1. Pt$_2$Ge (Pnma): GGA-PBE near-Fermi-level density of states (DOS, window half-width ≈ 0.4 eV) 0.252 states/eV per atom